Task: estimate the HLE16 result for the (010) surface plane of monoclinic ordered Sr0.2Ca0.8O (C2/m, #12) (5.1 Å thick).
Answer: calculated lowest direct band-gap energy E_dir 2.330 eV

Task: estimate the DFT-HSE06 result for a (010) film of RuCuO4 (about 9 Å thick ({100} on the underlying tetragonal axes), with S for the outermost O).
Answer: calculated band gap E_g 0.00 eV

Q: What does DFT-HSE06 give for tetragonal CsRu2P2 (I4/mmm, #139)?
A: The bulk modulus B is 58 GPa.

Task: estimate the rVV10 result for Pb substituting for Sn (site 1 of 2) in HfZrSn2Se8 (P3m1) (1 in 6).
Answer: substitution energy 0.94 eV

Q: What does EAM (force field) give for monoclinic Au7Ag5 (C2/m, #12)?
A: The softest optical mode frequency at q = 0 (negative if unstable) is 41.28 cm^-1.

Task: estimate the PET-OMat-S (machine-learned potential) result for monoclinic Cu2CoRhAl7 (C2, #5).
Answer: bulk modulus B 115 GPa

Q: What does SOGGA give for a sheet of CoS2O6F2 (P-3) (1 layer)?
A: The net spin moment is 0.27 μB/atom.

Q: What does PET-OMAD-S (machine-learned potential) give for HgPb4Se4Te (I4mm)?
A: The atomic volume is 28.5 Å³/atom.